Calculated properties

rhombohedral Ti2VCr2N5 (R3m, rhombohedral) was studied in SevenNet-l3i5 (machine-learned potential), where its average volume per atom equals 9.2 Å3/atom.

Within r²SCAN, Nb2Al3 (Cmcm) is found to have an average volume per atom of 16.4 Å3/atom.

tetragonal Sn2ZrPbO6 (P4mm, tetragonal) (under 2.5 GPa pressure) was studied in r²SCAN (remark: doubtful), where its harmonic average of the effective mass of holes over crystal directions equals 0.764 m0.

Within BEEF-vdW, α-CO is found to have a Voigt-Reuss-Hill Poisson ratio ν_VRH of 0.385.